First-principles data

an extra B atom in amorphous MoN, mean over cells, at the highest saddle of the easiest endless path by r2SCAN meta-GGA (remark: a learned potential made the glass) → distance from B to the nearest host atom 1.83 Å, coordination number of B 6.3